According to LAK, orthorhombic Hf$_{3}$SiO$_{8}$ (Immm) (remark: doubtful: it includes the strain energy of another functional's geometry) has a mixing energy relative to SiO$_{2}$ and HfO$_{2}$ in the P42/mnm structure of 118.5 meV atom⁻¹.
According to GGA-PBEsol, orthorhombic HfSi$_{3}$O$_{8}$ (Immm) (remark: doubtful: the cell and its end members may not have kept one structure) has a mixing energy relative to SiO$_{2}$ and HfO$_{2}$ in the P42/mnm structure of 156.5 meV atom⁻¹.